1. TiGeS2Se2 in No. 164: RPA@r²SCAN (remark: doubtful: it includes the strain energy of another functional's geometry) formation energy -0.79 eV/atom
2. BaSr3Zn2 in P4mm: SCAN (remark: doubtful: it includes the strain energy of another functional's geometry) formation energy -0.15 eV/atom
3. ordered Sn0.5Ge0.5N in No. 122: WC (remark: doubtful: it includes the strain energy of another functional's geometry) formation energy 0.27 eV/atom
4. Ni4InSb (nickel indium antimonide) in No. 12: r2SCAN formation energy 0.01 eV/atom
5. MgZn2Hg3Se4Te2 in No. 8: SevenNet-l3i5 (machine-learned potential) formation energy -0.48 eV/atom
6. SrMgAuSiGe in C2221: optPBE-vdW formation energy -0.52 eV/atom
7. ordered Si2.5Ge0.5C2 in No. 82: LDA formation energy 0.03 eV/atom
8. Li4Zn4As3P in Cm: r²SCAN+D3(BJ)-ATM formation energy -0.61 eV/atom
9. Nb-Ru-Al compound NbRuAl in No. 187: RPA@r²SCAN formation energy -0.28 eV/atom
10. Nb4V2CN in No. 164: PBEsol formation energy -0.31 eV/atom
11. Sn4CGe3 in No. 38: PBEsol formation energy 0.50 eV/atom
12. Sc-In-Al compound ScIn2Al in No. 123: r2SCAN formation energy -0.38 eV/atom
13. Al3B2As5 in No. 160: r2SCAN formation energy -0.21 eV/atom
14. FrK2F3 (francium potassium fluoride) in No. 164: HSE06 formation energy -2.70 eV/atom
15. Nb2Au3 in Immm: LDA (remark: doubtful: it includes the strain energy of another functional's geometry) formation energy -0.15 eV/atom
16. ScInSb2Se6 in Pm: HSE06+D3(BJ) formation energy -0.79 eV/atom